## C15 ZrV₂, neutral vanadium vacancy defect, supercell size: 24 atoms
LAK results
DOS within ~0.4 eV of E_F: 1.642 states/eV per atom

## Li4Fe4PAs3 (space group Amm2), Au substituting for Li (next to 5 As and 4 Fe), 12.5% Au
MS2 results
DOS within ~0.4 eV of E_F: 0.502 states/eV per atom

## orthorhombic LiGaTaS₄ (space group Imma)
PBEsol results
DOS within ~0.4 eV of E_F: 0.325 states/eV per atom

## orthorhombic VTiSi₂ (space group Pmmm), neutral Ti on the vanadium site, supercell size: 32 atoms
PBE results
DOS within ~0.4 eV of E_F: 0.693 states/eV per atom

## trigonal MgCu₃S₂Se₂ (space group P3m1), Ga substituting for Mg, 1 out of 4
r2SCAN+SOC results
DOS within ~0.4 eV of E_F: 0.568 states/eV per atom

## L11 PtCu (space group R-3m), Pd substituting for Pt, 1 out of 16
PBEsol results
DOS within ~0.4 eV of E_F: 0.500 states/eV per atom

## BaZrTe6 (space group Amm2), neutral Te vacancy (site 1 of 6), 32-atom cell
PBE+D3(BJ) results
DOS within ~0.4 eV of E_F: 0.386 states/eV per atom

## HfNbCN (space group R3m)
PBEsol results
DOS within ~0.4 eV of E_F: 0.319 states/eV per atom

## Ti3AlC (space group Pm-3m)
r2SCAN results
DOS within ~0.4 eV of E_F: 0.642 states/eV per atom

## ZrTiSe2Te2 (space group P2/m), neutral Zr-on-Ti antisite, under -0.8% of biaxial strain in the (001) plane (on the ordered crystal's own axes), 24-atom cell
PBE+D3(BJ) results
DOS within ~0.4 eV of E_F: 0.337 states/eV per atom

## fluorite-type Al2Cu (space group Fm-3m)
WC results
DOS within ~0.4 eV of E_F: 0.283 states/eV per atom

## columbium
PBEsol results
remark: doubtful
DOS within ~0.4 eV of E_F: 1.374 states/eV per atom

## orthorhombic TiNb₇N₈ (space group Pmm2), Ta substituting for Nb (site 5 of 5), x_Ta = 7.14%
SCAN results
DOS within ~0.4 eV of E_F: 0.265 states/eV per atom

## hcp hafnium metal
SCAN results
DOS within ~0.4 eV of E_F: 0.811 states/eV per atom

## W4GeSi7 (space group Amm2), Ga substituting for Si (site 3 of 5), 1 in 14
PBE results
DOS within ~0.4 eV of E_F: 0.199 states/eV per atom

## TaNb3V2C6 (space group C2/m), neutral C interstitial, 36-atom cell
r2SCAN results
DOS within ~0.4 eV of E_F: 0.393 states/eV per atom

## tetragonal Ti₂CN (space group P4/mmm), neutral N vacancy defect, supercell size: 32 atoms
AM05 results
DOS within ~0.4 eV of E_F: 0.300 states/eV per atom

## monoclinic NbSiC₂ (space group Pm), Ta substituting for Nb (site 1 of 5), x_Ta = 10%
r2SCAN results
DOS within ~0.4 eV of E_F: 0.293 states/eV per atom

## cubic Nb₆AlGa (space group Pm-3), neutral Al on the Ga site, supercell size: 32 atoms
AM05 results
DOS within ~0.4 eV of E_F: 1.266 states/eV per atom

## trigonal In₃AsSb₂ (space group P-3m1), Ge substituting for As, 1 out of 4
PBE+D3(BJ) results
remark: doubtful
DOS within ~0.4 eV of E_F: 0.502 states/eV per atom

## orthorhombic WMoN₂ (space group Pmc2₁)
PBEsol results
DOS within ~0.4 eV of E_F: 0.405 states/eV per atom

## trigonal W₃Mo₅N₈ (space group P3m1), O substituting for N (site 5 of 8), x_O = 12.5%
AM05 results
DOS within ~0.4 eV of E_F: 0.475 states/eV per atom

## Sc4Ir7Si6 (space group Im-3m), neutral Sc-on-Si antisite, 34-atom cell
PBE results
DOS within ~0.4 eV of E_F: 0.445 states/eV per atom

## orthorhombic Ti₂CoNiSi₈ (space group Cmmm), neutral Si interstitial, supercell size: 24 atoms
r2SCAN results
DOS within ~0.4 eV of E_F: 0.302 states/eV per atom

## rhombohedral GaBSb₂ (space group R3m), neutral Sb vacancy defect (next to 3 B and 1 Ga), supercell size: 28 atoms
revPBE results
DOS within ~0.4 eV of E_F: 0.170 states/eV per atom

## orthorhombic Ca₃Al₂Ge₂ (space group Immm), neutral Ca vacancy defect (12-fold site), supercell size: 35 atoms
PBE results
DOS within ~0.4 eV of E_F: 0.302 states/eV per atom

## Au2InGa2 (space group P63/mmc), neutral In vacancy, 30-atom cell
r2SCAN results
DOS within ~0.4 eV of E_F: 0.345 states/eV per atom

## trigonal MgAuGa (space group P31m)
RPBE results
DOS within ~0.4 eV of E_F: 0.297 states/eV per atom

## monoclinic Ti₄IrNi₃Si₄ (space group Pm)
LDA results
DOS within ~0.4 eV of E_F: 0.628 states/eV per atom

## rhombohedral FeNi (space group R-3m), neutral interstitial O atom, supercell size: 32 atoms
PBEsol results
DOS within ~0.4 eV of E_F: 1.110 states/eV per atom
near-E_F spin polarization: -34.30 %

## cubic nickel diarsenide, neutral As vacancy defect, supercell size: 24 atoms
PBEsol results
DOS within ~0.4 eV of E_F: 0.394 states/eV per atom

## monoclinic Pd₂Ni₂AuIn₅ (space group Pm), Mg substituting for In (next to 1 Au, 5 In, 3 Ni and 2 Pd), x_Mg = 20%
PBEsol results
DOS within ~0.4 eV of E_F: 0.449 states/eV per atom